First-principles data

Crystal & System & Method & Remark & s-like net spin within the atom's PAW radius [electrons] \\
\hline
amorphous InGaZnO$_4$ & H atom (neighbours Zn at 1.75 Å (which has 3 O), In at 1.87 Å (4 O); nearest O at 2.76 and 2.76 Å; H at 2.13 Å) at an O vacancy holding two H (charge +1; as two H on metals; the missing O was bonded to 2 In, 1 Ga and 1 Zn; nearest metals In at 2.1 Å, Zn at 2.2 Å, Ga at 2.3 Å, In at 2.7 Å and Zn at 3.1 Å) & LAK on r2SCAN geometries & a learned potential made the glass; the structure isn't a minimum in HSE06; this form is never the stable one in HSE06 & 0.014 \\